First-principles data

| formula | theory | shortest Bi–H bond distance between the central atom and a ligand [angstrom] | maximum centre–ligand Bi–H bond distance [angstrom] | Bi-N bond length (central atom to ligand) [angstrom] | intrinsic atomic orbital partial charge on the central bismuth [e] | QTAIM charge on the central Bi [e] |
|---|---|---|---|---|---|---|
| gaseous BiH2(NEt2) | PBE0-D3(BJ) | 1.789 | 1.808 | 2.140 | 0.57 | 1.06 |